InAs (F-43m) with 6.25% of the In atoms replaced by Sn (1.1×10²¹ cm⁻³), periodically arranged neutral impurities, cell dimensions from r2SCAN+rVV10 for the undoped crystal, no spin-orbit interaction by HSE06 on r2SCAN geometries (remark: this method missed its lab check) → theoretical Δ(EC − EV) of the pristine host with the same density n of jellium-compensated electrons -0.055 eV
F-covered amorphous HfO2 (6.7 F atoms/nm²), ligand transfer F* + In(CH3)3 → CH3* + InF(CH3)2, which hands CH3 to a top Hf atom (originally bonded to 5 F and 1 O), lateral cell area of 1.19 nm² by ωB97M-V//r2SCAN+rVV10 (remark: not checked against measurements; one patch of a glass that a learned potential made; the surface is metastable, as it has a lower form) → adsorption energy E_ads prior to reaction, with negative values for exothermic adsorption -1.10 eV, reaction energy with products still adsorbed, relative to the separated reactants -0.51 eV, overall reaction energy for the lowest-energy surface structure found, separated reactants to separated products 1.02 eV